Computed values

When the reaction O-H* + Ni(iPr-amd)2 → O-Ni(iPr-amd)* + HiPr-amd (first ligand exchange; iPr-amd = N,N'-diisopropylacetamidinato) on silanol-terminated SiO2(101) in the α-cristobalite structure, αOH = 4.9 OH/nm² (single silanols only) (cell cross-section 1.63 nm² parallel to the surface) is calculated with r²SCAN+rVV10 (remark: this method missed its lab check on barriers; a spin crossing wasn't calculated; the path was followed in a higher electronic state; the saddle covers only part of the step), the Ea (relative to the adsorbed state) is 0.55 eV, the ETS relative to separated reactants is -0.93 eV, the reverse activation barrier measured from the adsorbed final state is 0.76 eV and the overall energy barrier including desorption (largest rise from any state to a later one) is 1.28 eV.